Computed values

r2SCAN+rVV10 predicts that As substituting for Se in free-standing monolayer 1T-SnSe2 (remark: the same atoms are lower as another defect; such values missed their lab check) has a trap level E_t − E_v (2+/+) of -0.63 eV, a trap depth E_c − E_t (2+/+) of 1.73 eV, a (+2/+1) charge transition level relative to the vacuum level of -6.96 eV, a trap level E_t − E_v (+/-) of 0.62 eV, a trap depth E_c − E_t (+/-) of 0.49 eV and a (+1/-1) charge transition level relative to the vacuum level of -5.72 eV.